According to PET-OMat-S (machine-learned potential), IrPtNi$_2$GeSi$_3$ in Pm (superlattice with a 1 + 1 repeat) has a formation enthalpy of -0.5 eV per atom.
According to PBE+D3(BJ), a sheet of niobium(IV) selenide has a unit-cell edge length a of 3.430 angstrom, an average nearest-neighbor distance of 2.599 angstrom and a geometric thickness (center to center of the outermost atoms) of 3.366 angstrom.
At the PBE level, BaAsP in P6/mmm (superlattice with a 1 + 1 repeat) shows a formation enthalpy of -0.7 eV per atom.
According to vdW-DF2, C15 MgZn2 in Fd-3m has a DOS near E$_F$ (about ±0.4 eV) of 0.258 states/eV per atom.
At the r2SCAN level, europium digermanide in P6/mmm shows a total magnetic moment per atom of 2.3 μB per atom.
According to HSE06, a sheet of tin(IV) sulfide (bilayer, 0° twist, S over deeper-lying S) has an electron affinity (EA) of 5.0 eV.
According to PBE, ordered Hf$_{0.25}$Zr$_{0.25}$Ti$_{0.5}$Ge in Pmm2 (superlattice with a 2 + 2 repeat) has a mean atomic volume of 18 A^3/atom.
At the PET-OMat-S (machine-learned potential) level, ordered Mn$_3$In$_{0.5}$Ga$_{0.5}$C in R$\bar{3}$m (superlattice with a 2 + 2 repeat) shows a G$_H$ of 67.15 GPa, a modulus of elasticity (Hill average) of 171.9 GPa, a ν$_{VRH}$ of 0.280, an isotropic aggregate V$_P$ of 5.327 km/s, an aggregate shear-wave velocity V$_S$ of 2.945 km/s and a Debye temperature Θ$_D$ from the average sound velocity of 432.2 K.
According to EAM (force field), AuCuPd in P2/m (superlattice with a 1 + 1 repeat) (remark: doubtful: it relaxed to a cell whose proportions differ from the given one's by over 8%) has a G$_H$ of 37.88 GPa and a modulus of elasticity (Hill average) of 105.3 GPa.
At the PBE+D3 level, a sheet of InSe (two layers, turned 180°, Se over a hollow) shows an ionisation energy of 5.6 eV.
According to PET-MAD-S 1.6 (machine-learned potential), ordered InAs$_{0.25}$P$_{0.25}$Sb$_{0.5}$ in P$\bar{4}$2m (superlattice with a 1 + 1 repeat) has a formation enthalpy of -0.3 eV per atom.
According to SevenNet-0 (machine-learned potential), ordered Na$_{0.5}$Li$_{0.5}$Ta$_{0.5}$Nb$_{0.5}$O$_3$ in R3 (superlattice with a 1 + 1 repeat) has a G$_H$ of 49.96 GPa, a modulus of elasticity (Hill average) of 128.0 GPa, an elastic tensor component C$_{11}$ of 167.8 GPa, an elastic tensor component C$_{12}$ of 50.59 GPa, an elastic tensor component C$_{13}$ of 62.38 GPa and an elastic tensor component C$_{33}$ of 191.8 GPa.
At the SCAN level, ordered RhSi$_{0.5}$Ge$_{0.5}$ in Pmc2$_1$ (superlattice with a 1 + 1 repeat) (remark: doubtful: it includes the strain energy of another functional's geometry) shows a formation enthalpy of -0.8 eV per atom.
At the MACE-MPA-0 (machine-learned potential) level, CaCdAsH in P4/mmm (superlattice with a 1 + 1 repeat) shows a formation enthalpy of -0.3 eV per atom.
At the HSEsol level, a sheet of BiSbS$_3$ (remark: doubtful) shows an electron affinity (EA) of 5.2 eV.
According to PBEsol, Ag$_2$Cu$_4$SnAu in P3m1 (superlattice with a 1 + 1 repeat) has a DOS near E$_F$ (about ±0.4 eV) of 0.320 states/eV per atom.
At the LAK level, InAl$_2$As$_2$P in P3m1 (remark: doubtful: it includes the strain energy of another functional's geometry) shows a formation enthalpy of -0.5 eV per atom.
At the PBE level, Al$_3$Ga$_3$Sb$_2$As$_4$ in Pc (superlattice with a 2 + 2 repeat) shows a density of 4.469 g/cm³, an average nearest-neighbor distance of 2.515 angstrom, a unit-cell edge length a of 10.25 angstrom, a b lattice parameter of 8.360 angstrom, a length of lattice vector c of 7.228 angstrom and a β angle of the conventional unit cell of 90.05 degrees.
According to PBE+D3(BJ), VSnSe2S2 in P-3m1 (4 + 4 superlattice) has a calculated E$_{gap}$ of 0.0 eV.
According to PBE+D3(BJ), a sheet of zirconium(IV) telluride (bilayer, parallel stacking, Te over Te) has a DOS near E$_F$ (about ±0.2 eV) of 0.321 states/eV per atom and a bilayer binding energy of 0.313 J/m2.
According to PET-MAD-S 1.6 (machine-learned potential), K$_2$PtSeS in Pmmm (superlattice with a 1 + 1 repeat) has a formation enthalpy of -1.1 eV per atom.
According to rev-vdW-DF2, MoReS$_2$Se$_2$ in Cm has a mean atomic volume of 19 A^3/atom.
At the PBE level, Ga$_2$NP in P3m1 shows a calculated E$_{gap}$ of 0.0 eV.
According to PBE, ordered KPbP$_{0.5}$Sb$_{0.5}$ in P3m1 has a calculated E$_{gap}$ of 0.3 eV.